NaLi5Br6 [C2/m] | r2SCAN | ΔHf: -1.7 eV/atom
rhombohedral CoMn3Si4 [R3, rhombohedral] | r2SCAN | ΔHf: -0.3 eV/atom
LiNbCoAl [F-43m] | r2SCAN | ΔHf: -0.3 eV/atom
monoclinic MoW5 [C2/m, monoclinic] | r2SCAN | ΔHf: 0.0 eV/atom
Ni6Sb [R-3m] | r2SCAN | ΔHf: 0.0 eV/atom
Mg4AuSn3 [P4/mmm] | r2SCAN | ΔHf: -0.2 eV/atom
tetragonal BaCaRh2Si2 [P4mm, tetragonal] | r2SCAN+rVV10 | ΔHf: -0.8 eV/atom
orthorhombic PdPtRh [Pmmn, orthorhombic] | r2SCAN | ΔHf: 0.0 eV/atom
La4N2S3 [C2/m] | r2SCAN+rVV10 | ΔHf: -2.2 eV/atom
triclinic C11H9AuCl3N [P-1, triclinic] | r2SCAN+rVV10 | ΔHf: -0.1 eV/atom
rhombohedral AcB4Cr3O12 [R32, rhombohedral] | r2SCAN+U | ΔHf: -2.8 eV/atom
orthorhombic Cr4Si5Zr2 [Ibam, orthorhombic] | r2SCAN | ΔHf: -0.5 eV/atom